Computed values

Task: estimate the harmonic transition-state theory on optB88-vdW//rev-vdW-DF2 result for the reaction CH2CCH* → CHCCH* + H* on Mo(111) (remark: the same calculation in rev-vdW-DF2 missed its lab check on barriers).
Answer: log10 of the forward rate constant in s⁻¹ (200 °C) 6.6, log10 of the forward rate constant in s⁻¹ (300 °C) 7.8, log10 of the forward rate constant in s⁻¹ (400 °C) 8.6 and log10 of the backward rate constant in s⁻¹ (300 °C, per site at unit coverages) 5.8

Task: estimate the harmonic transition-state theory on optB88-vdW//rev-vdW-DF2 result for the elementary step Al(CH<sub>3</sub>)<sub>2</sub>I* + * → Al(CH<sub>3</sub>)I* + CH<sub>3</sub>* on Al-terminated Al<sub>3</sub>Ta(110) (remark: the same calculation in rev-vdW-DF2 missed its lab check on barriers; no saddle was found on the path).
Answer: log10 of the forward rate constant in s⁻¹ (200 °C) 12.3, log10 of the forward rate constant in s⁻¹ (300 °C) 12.7, log10 of the forward rate constant in s⁻¹ (400 °C) 13.1, log10 of the backward rate constant in s⁻¹ (300 °C, per site at unit coverages) 13.1 and log10 of the reaction probability per collision from the gas (300 °C) 0.0

Task: estimate the harmonic transition-state theory on RPBE//rev-vdW-DF2 result for the reaction Al(acac)(CH3)* → Al(CH3)* + acac* on Al/Sc-terminated Al3Sc(111) (acac: acetylacetonate) (remark: DFT didn't follow the whole path).
Answer: log10 of the forward rate constant in s⁻¹ (200 °C) 6.7, log10 of the forward rate constant in s⁻¹ (300 °C) 7.7, log10 of the forward rate constant in s⁻¹ (400 °C) 8.4 and log10 of the backward rate constant in s⁻¹ (300 °C, per site at unit coverages) 4.9

Q: What does harmonic transition-state theory on rev-vdW-DF2 give for *CHOH → *COH + *H on Al<sub>3</sub>Ti(110) (Al-terminated) (remark: this method missed its lab check on barriers)?
A: The log10 of the forward rate constant in s⁻¹ (200 °C) is 9.4, the log10 of the forward rate constant in s⁻¹ (300 °C) is 10.0, the log10 of the forward rate constant in s⁻¹ (400 °C) is 10.5 and the log10 of the backward rate constant in s⁻¹ (300 °C, per site at unit coverages) is 10.3.

Q: What does harmonic transition-state theory on r2SCAN+rVV10//rev-vdW-DF2 give for the bond-breaking step CH<sub>4</sub>* → CH<sub>3</sub>* + hydrogen adatom on iridium (111) with a preadsorbed CH<sub>3</sub>C density of 5.8 nm⁻² (surface cell area 1.03 nm²) (remark: the same calculation in rev-vdW-DF2 missed its lab check on clean surfaces' barriers)?
A: The log10 of the forward rate constant in s⁻¹ (200 °C) is 3.0, the log10 of the forward rate constant in s⁻¹ (300 °C) is 4.4, the log10 of the forward rate constant in s⁻¹ (400 °C) is 5.4, the log10 of the backward rate constant in s⁻¹ (300 °C, per site at unit coverages) is 6.0 and the log10 of the reaction probability per collision from the gas (300 °C, if the layer doesn't block it) is -6.4.

Task: estimate the harmonic transition-state theory on r2SCAN+rVV10//rev-vdW-DF2 result for the surface reaction CH<sub>2</sub>C(ads) + O(ads) → CHC(ads) + OH(ads) on Ru(10-11) (remark: the same calculation in rev-vdW-DF2 missed its lab check on barriers).
Answer: log10 of the forward rate constant in s⁻¹ (200 °C, per site at unit coverages) 0.0, log10 of the forward rate constant in s⁻¹ (300 °C, per site at unit coverages) 2.2, log10 of the forward rate constant in s⁻¹ (400 °C, per site at unit coverages) 3.8 and log10 of the backward rate constant in s⁻¹ (300 °C, per site at unit coverages) 3.4

Task: estimate the harmonic transition-state theory on RPBE//rev-vdW-DF2 result for C<sub>2</sub>H<sub>5</sub>(a) → CH<sub>3</sub>(a) + CH<sub>2</sub>(a), CoAl(110), Al/Co termination.
Answer: log10 of the forward rate constant in s⁻¹ (200 °C) 0.4, log10 of the forward rate constant in s⁻¹ (300 °C) 2.6, log10 of the forward rate constant in s⁻¹ (400 °C) 4.1 and log10 of the backward rate constant in s⁻¹ (300 °C, per site at unit coverages) 2.7

Task: estimate the harmonic transition-state theory on rev-vdW-DF2 result for the reaction Rh(acac)(cod)* → Rh(CH3C(O)CHC(CH2)O)(cod)* + H* on Rh(111) precovered with 1.3 acac per nm² (1.57 nm² cell, acac: acetylacetonate, cod: 1,5-cyclooctadiene) (remark: this method missed its lab check on clean surfaces' barriers; may be too fast, as any rise to the separated fragments isn't counted).
Answer: log10 of the forward rate constant in s⁻¹ (200 °C) 8.8, log10 of the forward rate constant in s⁻¹ (300 °C) 9.5 and log10 of the forward rate constant in s⁻¹ (400 °C) 10.0

Task: estimate the harmonic transition-state theory on r2SCAN+rVV10//rev-vdW-DF2 result for the reaction SiCl2OCH(CH3)2* → CH3CH(CH3)O* + SiCl2* on Si-terminated C54-TiSi2(111) (remark: the same calculation in rev-vdW-DF2 missed its lab check on barriers).
Answer: log10 of the forward rate constant in s⁻¹ (200 °C) 5.8, log10 of the forward rate constant in s⁻¹ (300 °C) 7.1, log10 of the forward rate constant in s⁻¹ (400 °C) 8.0 and log10 of the backward rate constant in s⁻¹ (300 °C, per site at unit coverages) 10.4

Q: What does harmonic transition-state theory on RPBE//rev-vdW-DF2 give for the reaction SiCH3* → CH3* + Si* on Si-terminated tetragonal MoSi2(112) (remark: the surface itself rearranges)?
A: The log10 of the forward rate constant in s⁻¹ (200 °C) is 2.0, the log10 of the forward rate constant in s⁻¹ (300 °C) is 3.9 and the log10 of the forward rate constant in s⁻¹ (400 °C) is 5.2.

Q: What does harmonic transition-state theory on rev-vdW-DF2 give for the reaction SiH* → H* + Si* on Si-terminated TiSi(210) (axes b < c < a) (remark: this method missed its lab check on barriers)?
A: The log10 of the forward rate constant in s⁻¹ (200 °C) is 10.8, the log10 of the forward rate constant in s⁻¹ (300 °C) is 11.2, the log10 of the forward rate constant in s⁻¹ (400 °C) is 11.5 and the log10 of the backward rate constant in s⁻¹ (300 °C, per site at unit coverages) is 10.3.

Q: What does harmonic transition-state theory on rev-vdW-DF2 give for the transfer of one hydrogen atom from adsorbed MoO(NH)Cl to the Mo/N-terminated β-Mo<sub>2</sub>N(001) surface to leave adsorbed MoONCl (remark: this method missed its lab check on barriers)?
A: The log10 of the forward rate constant in s⁻¹ (200 °C) is 4.3, the log10 of the forward rate constant in s⁻¹ (300 °C) is 5.9, the log10 of the forward rate constant in s⁻¹ (400 °C) is 7.0 and the log10 of the backward rate constant in s⁻¹ (300 °C, per site at unit coverages) is 2.3.